Calculated properties

Formula	Case	Functional	Remark	Result
rock-salt magnesium oxide	Sc replacing Mg paired with B replacing Mg, charge 0, C1 symmetry, atom: the defect's B, with 2 O and 2 Mg as neighbours	r2SCAN	-	Einstein frequency along the stiffest axis (all other atoms fixed) 746 cm^-1; ν̃_E (intermediate-stiffness axis, all other atoms fixed) 620 cm^-1; lowest principal Einstein frequency of the atom with the rest of the lattice held fixed 499 cm^-1
CH3C(CH3)NH adsorbed on the Al-terminated Ni2Al3(10-11) surface	-	optB88-vdW//rev-vdW-DF2	the same calculation in rev-vdW-DF2 missed its lab check on binding energies	G_ads (harmonic), 10 Pa, 200 °C -0.96 eV; G_ads (harmonic), 10 Pa, 300 °C -0.66 eV; G_ads (harmonic), 10 Pa, 400 °C -0.37 eV
cubic TaN(100) + 15.6 H/nm² (adsorbed on the bare surface)	reaction H(g) → H(surface), lateral cell area of 0.77 nm²	RPBE//r2SCAN+rVV10	not checked against measurements; a rebuilt layer, which a real surface needn't reach; r2SCAN+rVV10's magnetism here may be an artefact; the slab may be too thin; the starting surface has a lower form	mean ΔE_rxn from zero up to this coverage -2.59 eV
the reactant complex of the gas-phase abstraction Ta(CH3)3Cl2 + OH → Ta(CH2)(CH3)2Cl2 + H2O	doublet	PW6B95-D3(BJ)//ωB97X-D3(BJ)	not checked against measurements	H(298 K) − ΣH(free reactants, 298 K) -199.0 kJ/mol